| Formula | Space group | System | Functional | Remark | Hole effective mass (harmonic mean over directions) [m₀] |
|---|---|---|---|---|---|
| orthorhombic ordered Mg0.75Cd0.25F2 | Cmmm, #65 | -1.5% biaxial strain in the (100) plane | DFT (PBEsol) | doubtful | 1.544 |
| orthorhombic TlCs2Br3 | Immm, #71 | - | mBEEF | doubtful | 1.664 |